DFT results

compound & space group & method & V/N [Å³ per atom] \\
\hline
Cu2SiSe3 & Cc & HSE06 & 21.0 \\